Crystal	Space group	Case	Method	Remark	Result
InAuSb2	P4mm	-	r²SCAN+D3(BJ)-ATM	-	E_form 0.17 eV per atom
Hf6TeSe3	Amm2	biaxially strained by +1.5% in the (001) plane	rVV10	-	volume 23.5 Å3/atom
Bi2CaO6	P-31m	biaxially strained by +1% in the (0001) plane	hybrid DFT (HSE06)	without LO-TO splitting	highest optical phonon frequency at Γ 593 cm⁻¹
Al5Co4Ta	P4/mmm	-	HISS+SOC	-	average DOS within approximately ±0.2 eV of the Fermi level 0.230 states/eV per atom